Computed values

At the r²SCAN+rVV10 level, a free-standing (-111) film of 5 cation layers cut from monoclinic (P21/c) Hf0.5Zr0.5O2 (Hf and Zr in alternate planes, with 6 H2O taken up on each face per 44 Å² cell) (remark: the same calculation in HSE06 missed its lab check; some molecules are loosely bound and turn easily; sensitive to the arrangement of H; the k-mesh can miss a band edge) shows an ionization energy from the bulk VBM at the surface with the higher vacuum level of 5.61 eV and an ionization energy (IE) from the bulk VBM to the lower of the two faces' vacuum levels of 5.56 eV.
According to ωB97M-V//ωB97X-D3(BJ), gaseous As(OH) (name: hydroxoarsenic) has a cation relaxation energy (E_relaxed − E_neutral geometry) of -0.16 eV and a ΔE for anion relaxation from the neutral equilibrium structure of -0.11 eV.